* amorphous InGaZnO4 (cooled at 3 K/ps), Ga atom (bonded to 5 O; 3.11 Å from the defect) at an O vacancy (charge +2; the missing O was bonded to 3 In and 1 Zn; nearest metals In at 2.2 Å, In at 2.3 Å, In at 2.6 Å, Zn at 2.7 Å and Ga at 3.1 Å): LAK on r2SCAN geometries (remark: such values missed their lab check; a learned potential made the glass) nuclear quadrupole coupling constant C_Q of ⁷¹Ga 20.3 MHz
* α-quartz silica [P3221], (Sn(Si)–N(O)) defect complex, charge -1, atom: N with 1 Si at 1.64 Å and 1 Sn at 1.90 Å, part of the defect: HSE06 ΔSCF on r2SCAN geometries (remark: such values missed their lab check) N 1s BE shift referenced to the nitrogen-on-oxygen defect with charge -1 0.61 eV